At the PBEsol on r²SCAN+rVV10 geometries level, a proton bound to O at the 180° domain wall on (100) in tetragonal PbTiO3 (under SrTiO₃ epitaxial constraint on a and b, charge state +1, defect at (0.5, 0, 0.5) in paraelectric-cell coordinates, wall area per defect 65 Å²) (remark: not checked against measurements; uncorrected for its images' field, which can attract the wall) shows a defect–wall interaction energy, with attraction counted as positive of 0.231 eV and an absolute energy difference between the two domains of 0.001 eV. At the HSE06-D3(BJ)//r²SCAN+rVV10 level, the reaction SiCl3* + H* → SiCl2* + HCl(g) (elimination from an adsorbed fragment; the group's Cl leaves with the other site's H, and its Si atom bonds to that site) at the two atoms of one dimer (Ge-SiCl3 and Ge-H) on otherwise H-covered Si(001) with a (2×1) reconstruction (2.36 nm² surface cell) (remark: not checked against measurements) shows a ΔE to the non-interacting products (reaction energy) of 2.19 eV, an E_rxn, adsorbed final state, no desorption of 1.91 eV and an energy of desorption of the gaseous product of 0.28 eV. At the r²SCAN level, F on O's site in amorphous Ga-Zn oxide (Ga:Zn = 1:1) (charge +1, as a fluoride ion, with F bonded to Ga at 1.99 Å, Zn at 2.08 Å, Zn at 2.22 Å) (remark: a learned potential made the glass) shows a maximum harmonic wavenumber ν̃_max of the defect atoms, host held fixed of 348 cm^-1 and a Bader charge on that F atom of -0.79 e. According to ωB97M-V/SMD//B3LYP-D4, the second transition state in the aqueous oxidation of the In-N bond of In(OH)2(H2O)-NH2 (a cluster model of InN) by H2O2 (3 further explicit waters, etchant at 1 mol/L, multistep oxidation; at this point: In-O forms, N-O forms, In-N breaks and O-O breaks) (remark: probably too high, as this functional overestimates saddles with a long O-O bond) has an IAO charge on the central In atom of 1.58 e, an intrinsic atomic orbital (IAO) charge of the departing nitrogen of -0.71 e and a Wiberg bond index of the forming In–O bond of 0.23. At the HSE06 ΔSCF on r²SCAN+rVV10 geometries level, a C atom (bonded to 3 H and O; one of 3 alike) of intact adsorbed SiPh(OMe)3 on hydroxylated monoclinic HfO2(-111), with 2.3 terminal OH and 2.3 bridging OH per nm² (coverage 0.76 per nm²) (remark: its lab check passed, but had no case like this) shows a C 1s core ionization energy (relative to the vacuum level of the surface with no adsorbate, calibrated using one experimental peak) of 291.24 eV. At the r²SCAN+rVV10 level, an unsupported 12-cation-layer slab model of the (10-10) surface of α-Al₂O₃ (corundum, R-3c) (indexed in a 4.8 × 4.8 × 13.0 Å basis, double-sided NH₃ adsorption, 2 per side per 62 Å² cell) (remark: not checked against measurements) shows a surface relaxation of the metal-layer spacing d_1,2 compared with the bulk crystal (first layer outermost, mean of both surfaces) of -2.6 %, a surface relaxation of the metal-layer spacing d_2,3 compared with the bulk crystal (first layer outermost, mean of both surfaces) of 3.4 %, a surface relaxation of the metal-layer spacing d_3,4 compared with the bulk crystal (first layer outermost, mean of both surfaces) of -0.9 %, a surface relaxation of the metal-layer spacing d_4,5 compared with the bulk crystal (first layer outermost, mean of both surfaces) of 0.3 %, a surface relaxation of the metal-layer spacing d_5,6 compared with the bulk crystal (first layer outermost, mean of both surfaces) of -0.2 % and a surface relaxation of the metal-layer spacing d_6,7 compared with the bulk crystal (first layer outermost, mean of both surfaces) of 0.2 %. At the HISS level, interstitial hydrogen in amorphous indium gallium zinc oxide (In:Ga:Zn = 4:1:1) (Fermi level at the conduction band edge, relative to ½H₂) (remark: a learned potential made the glass; the activation energy is too high, to judge by measurements) shows a σ over samples of min E_f + Em (long-range), charge +1 of 0.07 eV. According to r²SCAN, Mo substituting for Ru at the unstable stacking fault for [001] slip on the (110) plane of cubic RuAl (space group Pm-3m) (remark: this method probably overstates the magnetism) has a local magnetic moment on Mo in the site adjacent to the fault plane of 0.08 μB and a magnetic moment of Mo far from the fault of 0.01 μB.